Within r2SCAN (CP2K, on a learned potential's structure), the Si hop along Si⁰–Si³⁺–O at a rough SiO<sub>2</sub>/Si(001) interface (entry 25, d(Si–Si) = 2.37 Å, ∠Si–O–Si = 141°) is found to have a ΔE<sub>f</sub> referenced to the same atom in the Si crystal of 3.29 eV. a 2-fold supercell of the Σ5(210) grain boundary in copper with sulfur replacing the host atom at the small-volume site was studied in r2SCAN (VASP, on a learned potential's structure, cutoff ev: 450, mesh ang: 32), where its energy of segregation per defect equals -1.07 eV and its grain boundary formation energy equals 0.41 J/m². Within HSE06 with spin–orbit coupling, the P-for-Ge substitution on the amorphous side of the Ti<sub>0.33</sub>(Si,Ge)0.67/Si<sub>0.5</sub>Ge<sub>0.5</sub> junction (sample 4, site 5, local environment: 3 Ti, 2 Ge, 1 Si) is found to have an E<sub>seg</sub> relative to the bulk of -1.42 eV and an electron injection barrier shift of -0.071 eV. Within LDA (CP2K, unrelaxed, basis: double-ζ polarised, grid ry: 600, mesh ang: 28, reach ang: 12, transmission mesh ang: 130), the Σ19(116) boundary in molybdenum is found to have a RA of 0.847 fΩ m². a Σ17(410) grain boundary in Mo with O for its roomy atom was studied in r2SCAN, where its energy of segregation per defect equals -0.43 eV, its grain boundary formation energy equals 2.00 J/m², its excess volume equals 0.709 Å and its RA equals 1.053 fΩ m². a (11-22) grain boundary in Ru with C in hole 1 was studied in r2SCAN, where its excess volume equals 0.290 Å and its RA equals 0.421 fΩ m². an atom of sulfur inserted among 1 Ti, 3 Ge and 2 Si neighbours in a void of the amorphous Ti<sub>0.50</sub>(Si,Ge)0.50 contact film on Si<sub>0.5</sub>Ge<sub>0.5</sub> (sample no. 3, site no. 1) was studied in r2SCAN (our DFT code, on VASP's structure), where its E<sub>seg</sub> relative to the bulk equals -2.18 eV and its electron injection barrier shift equals 0.064 eV.